low-density amorphous structure of InGaZnO4 at 5.53 grams per cubic centimetre, In atom (bonded to 4 O; to 5 O without the defect; 2.59 Å from the defect) at an O vacancy holding two H (charge +2; as one H on metal and a hydroxyl; the missing O was bonded to 3 In and 1 Ga; nearest metals Ga at 1.9 Å, In at 2.3 Å, In at 2.4 Å, In at 2.6 Å and In at 3.5 Å) by HSE06 on r2SCAN geometries (remark: such values missed their lab check, which had only other elements; a learned potential made the glass; includes a lasting rearrangement of the glass) → ¹¹⁵In nuclear quadrupole coupling constant (C_Q) -260 MHz